DFT results

O vacancy in the interfacial region between Al2O3 and the In-terminated InP(001) substrate, 3.3 Å into the amorphous Al2O3 from interface 2, the lower cation-terminated (001) face of InP against Al2O3, at a site bonded to 3 Al; HSE06 hybrid DFT (remark: one site in one model; a metastable level; this method missed its lab check); energy of the +1/0 transition level relative to the valence-band edge of InP 0.96 eV; conduction band minimum of InP minus the (+1/0) charge transition level 0.36 eV; Fermi level above the amorphous Al2O3 VBM at which charge states +1 and 0 have equal formation energy 2.42 eV; energy from the +1/0 transition level up to the amorphous Al2O3 CBM 3.02 eV